Simulation summary

| crystal | theory | valence offset (film less substrate) [eV] | conduction offset (film less substrate) [eV] |
|---|---|---|---|
| film of cubic BaO(100) on tetragonal CuInSe2(110) | r2SCAN+rVV10 with HSE06 band edges | -1.26 | 1.23 |
| film of orthorhombic Sn2S3(001) on rhombohedral Bi2Te3(0001) | r2SCAN+rVV10 with HSE06 band edges | -0.0438 | 0.918 |